At the r2SCAN+rVV10 level, magnesium replacing aluminum paired with oxygen replacing nitrogen at the 180-degree domain wall on (11-20) in wurtzite AlN (armchair inversion domain boundary, charge state 0, defect pair at (0.333, 0.667, 0) and (-0.333, 0.333, 0) in the nonpolar parent cell, wall area 107 Å² per pair) shows a minimum Mg bond length at the lowest-energy domain-wall site of 1.96 Å, a Bader atomic charge of Mg in the minimum-energy configuration at the domain wall of 1.70 e, a minimum O bond length at the lowest-energy domain-wall site of 1.85 Å, a Bader atomic charge of O in the minimum-energy configuration at the domain wall of -1.79 e, a minimum Mg bond length in the lower-energy domain of 1.99 Å and a net Bader charge of Mg in the lower-energy domain of 1.70 e.